When an O atom (bonded to 4 In at 2.11 to 2.50 Å) in a-InGaZnO (In:Ga:Zn = 4:1:1) (defect-free, melt-quenched sample 6) is calculated with DFT-r2SCAN (remark: such values missed their lab check; a learned potential made the glass), the nuclear quadrupole coupling constant C_Q of ¹⁷O is 1.86 MHz and the EFG asymmetry parameter η is 0.07.